Calculated properties

diamond cubic Si (Fd-3m), B on Si's site next to a vacancy of Si, in its lowest form at each charge by DFT-HSE06 -> formation energy change ΔE_form at the VBM for defect charge +1 and a -1.5% hydrostatic change in cell volume -170 meV, formation energy change ΔE_form at the VBM for defect charge +1 and a +1.5% hydrostatic change in cell volume 138 meV, change in defect formation energy at +2% biaxial strain in the (001) plane, most favorable orientation, charge state +1, Fermi level at the VBM 333 meV, formation enthalpy change of the defect in charge state +1 with uniaxial loading along [110] to +1% strain, preferred orientation, Fermi energy at the valence-band edge 42 meV
4H-SiC, H_i–H_i, minimum-energy configuration at every charge state by DFT-HSE06 (remark: the pair may not be bound; not checked against measurements) -> formation energy change ΔE_form at the VBM for defect charge -2 and a -1.5% hydrostatic change in cell volume 122 meV, formation energy change ΔE_form at the VBM for defect charge -2 and a +1.5% hydrostatic change in cell volume -121 meV, formation enthalpy change of the defect in charge state -2 with -2% equibiaxial strain in the (001) plane, Fermi energy at the valence-band edge 51 meV, formation enthalpy change of the defect in charge state -2 with +2% equibiaxial strain in the (001) plane, Fermi energy at the valence-band edge -450 meV, formation enthalpy change of the defect in charge state -2 with uniaxial loading along [100] to -1% strain, preferred orientation, Fermi energy at the valence-band edge -97 meV, formation enthalpy change of the defect in charge state -2 with uniaxial loading along [100] to +1% strain, preferred orientation, Fermi energy at the valence-band edge -128 meV
monoclinic HfO2, F_O–V_O, minimum-energy configuration at every charge state by DFT-HSE06 (remark: the supercell may bias an open shell's anisotropy; not checked against measurements) -> ΔE^f (q = 0, hydrostatic, ΔV/V0 = -1.5%) -8 meV, ΔE^f (q = 0, hydrostatic, ΔV/V0 = +1.5%) 5 meV, change in defect formation energy at -2% biaxial strain in the (001) plane for charge state 0 -10 meV, change in defect formation energy at +2% biaxial strain in the (001) plane for charge state 0 -77 meV, change in defect formation energy at -1% strain under uniaxial stress along [100], charge state 0 1 meV, change in defect formation energy at +1% strain under uniaxial stress along [100], charge state 0 -8 meV
wurtzite GaN (P63mc), interstitial Ga, in its lowest form at each charge by DFT-HSE06 (remark: not checked against measurements) -> formation energy change ΔE_form at the VBM for defect charge +2 and a -1.5% hydrostatic change in cell volume 337 meV, formation energy change ΔE_form at the VBM for defect charge +2 and a +1.5% hydrostatic change in cell volume -327 meV, formation enthalpy change of the defect in charge state +2 with +2% equibiaxial strain in the (001) plane, Fermi energy at the valence-band edge -369 meV, formation enthalpy change of the defect in charge state +2 with uniaxial loading along [100] to -1% strain, preferred orientation, Fermi energy at the valence-band edge 184 meV, formation enthalpy change of the defect in charge state +2 with uniaxial loading along [100] to +1% strain, preferred orientation, Fermi energy at the valence-band edge -37 meV
zinc-blende InP, Cu_In center, minimum-energy configuration at every charge state by DFT-HSE06 -> formation energy change ΔE_form at the VBM for defect charge -2 and a -1.5% hydrostatic change in cell volume -107 meV, formation energy change ΔE_form at the VBM for defect charge -2 and a +1.5% hydrostatic change in cell volume 98 meV, change in defect formation energy at -2% biaxial strain in the (001) plane, most favorable orientation, charge state -2, Fermi level at the VBM -286 meV, change in defect formation energy at +2% biaxial strain in the (001) plane, most favorable orientation, charge state -2, Fermi level at the VBM -136 meV, formation enthalpy change of the defect in charge state -2 with uniaxial loading along [110] to -1% strain, preferred orientation, Fermi energy at the valence-band edge -135 meV, formation enthalpy change of the defect in charge state -2 with uniaxial loading along [110] to +1% strain, preferred orientation, Fermi energy at the valence-band edge -34 meV
beta-Ga2O3 (C2/m), N_O–H_i, minimum-energy configuration at every charge state by DFT-HSE06 (remark: not checked against measurements) -> ΔE^f (q = 0, hydrostatic, ΔV/V0 = -1.5%) 53 meV, ΔE^f (q = 0, hydrostatic, ΔV/V0 = +1.5%) -52 meV, change in defect formation energy at -2% biaxial strain in the (001) plane for charge state 0 65 meV, change in defect formation energy at +2% biaxial strain in the (001) plane for charge state 0 -66 meV, change in defect formation energy at -1% strain under uniaxial stress along [100], charge state 0 -5 meV, change in defect formation energy at +1% strain under uniaxial stress along [100], charge state 0 6 meV
α-Al2O3 (R-3c), Cd_Al center, minimum-energy configuration at every charge state by DFT-HSE06 (remark: the supercell may bias an open shell's anisotropy; not checked against measurements) -> ΔE^f (q = 0, hydrostatic, ΔV/V0 = -1.5%) 268 meV, ΔE^f (q = 0, hydrostatic, ΔV/V0 = +1.5%) -262 meV, change in defect formation energy at -2% biaxial strain in the (001) plane for charge state 0 615 meV, change in defect formation energy at +2% biaxial strain in the (001) plane for charge state 0 -610 meV, formation energy at -1% strain under [100] uniaxial stress relative to the unstrained crystal, charge state 0, energetically most favourable orientation 82 meV, formation energy at +1% strain under [100] uniaxial stress relative to the unstrained crystal, charge state 0, energetically most favourable orientation -134 meV
monoclinic ZrO2 (P21/c), Cl_O–F_O, minimum-energy configuration at every charge state by DFT-HSE06 (remark: not checked against measurements) -> ΔE^f (q = 0, hydrostatic, ΔV/V0 = -1.5%) 102 meV, ΔE^f (q = 0, hydrostatic, ΔV/V0 = +1.5%) -136 meV, change in defect formation energy at -2% biaxial strain in the (001) plane for charge state 0 523 meV, change in defect formation energy at +2% biaxial strain in the (001) plane for charge state 0 -477 meV, change in defect formation energy at -1% strain under uniaxial stress along [100], charge state 0 -1 meV, change in defect formation energy at +1% strain under uniaxial stress along [100], charge state 0 -29 meV
B1 MgO, Cu_Mg center, minimum-energy configuration at every charge state by DFT-HSE06 (remark: not checked against measurements) -> formation energy change ΔE_form at the VBM for defect charge -1 and a -1.5% hydrostatic change in cell volume 74 meV, formation energy change ΔE_form at the VBM for defect charge -1 and a +1.5% hydrostatic change in cell volume -72 meV, change in defect formation energy at -2% biaxial strain in the (001) plane, most favorable orientation, charge state -1, Fermi level at the VBM 67 meV, change in defect formation energy at +2% biaxial strain in the (001) plane, most favorable orientation, charge state -1, Fermi level at the VBM -178 meV, formation enthalpy change of the defect in charge state -1 with uniaxial loading along [110] to -1% strain, preferred orientation, Fermi energy at the valence-band edge -3 meV, formation enthalpy change of the defect in charge state -1 with uniaxial loading along [110] to +1% strain, preferred orientation, Fermi energy at the valence-band edge -79 meV
cubic BAs, C_As–H_i, minimum-energy configuration at every charge state by DFT-HSE06 (remark: not checked against measurements) -> formation energy change ΔE_form at the VBM for defect charge -1 and a -1.5% hydrostatic change in cell volume -101 meV, formation energy change ΔE_form at the VBM for defect charge -1 and a +1.5% hydrostatic change in cell volume 94 meV, change in defect formation energy at -2% biaxial strain in the (001) plane, most favorable orientation, charge state -1, Fermi level at the VBM -335 meV, change in defect formation energy at +2% biaxial strain in the (001) plane, most favorable orientation, charge state -1, Fermi level at the VBM -24 meV, formation enthalpy change of the defect in charge state -1 with uniaxial loading along [110] to -1% strain, preferred orientation, Fermi energy at the valence-band edge -197 meV, formation enthalpy change of the defect in charge state -1 with uniaxial loading along [110] to +1% strain, preferred orientation, Fermi energy at the valence-band edge -80 meV
zinc-blende Si0.5Ge0.5, vanadium interstitial, alloy with ordered site occupancies, energetically preferred defect structure taken separately for each charge by DFT-HSE06 (remark: the spin is unsure; not checked against measurements) -> ΔE^f (q = 0, hydrostatic, ΔV/V0 = -1.5%) 30 meV, ΔE^f (q = 0, hydrostatic, ΔV/V0 = +1.5%) -28 meV, formation energy at -1% strain under [110] uniaxial stress relative to the unstrained crystal, charge state 0, energetically most favourable orientation 3 meV
beta-Si3N4 (P63/m), O_i–O_i, minimum-energy configuration at every charge state by DFT-HSE06 (remark: the supercell may bias an open shell's anisotropy; not checked against measurements) -> formation energy change ΔE_form at the VBM for defect charge -1 and a -1.5% hydrostatic change in cell volume 277 meV, formation energy change ΔE_form at the VBM for defect charge -1 and a +1.5% hydrostatic change in cell volume -280 meV, formation enthalpy change of the defect in charge state -1 with -2% equibiaxial strain in the (001) plane, Fermi energy at the valence-band edge 603 meV, formation enthalpy change of the defect in charge state -1 with +2% equibiaxial strain in the (001) plane, Fermi energy at the valence-band edge -640 meV, formation enthalpy change of the defect in charge state -1 with uniaxial loading along [100] to -1% strain, preferred orientation, Fermi energy at the valence-band edge 35 meV, formation enthalpy change of the defect in charge state -1 with uniaxial loading along [100] to +1% strain, preferred orientation, Fermi energy at the valence-band edge -153 meV